Computed values

Within DFT-r2SCAN, tetragonal Sn2GeSi [I-42d] is found to have a change of the gap with temperature near 300 K at a fixed lattice, with r2SCAN's phonons of -0.178 meV/K. zinc-blende BeS was studied in DFT-r2SCAN, where its change of the gap with temperature near 300 K at a fixed lattice, with r2SCAN's phonons equals -0.322 meV/K. monoclinic SrAuO2 [C2/m] was studied in DFT-r2SCAN, where its change of the gap with temperature near 300 K at a fixed lattice, with r2SCAN's phonons equals -0.689 meV/K.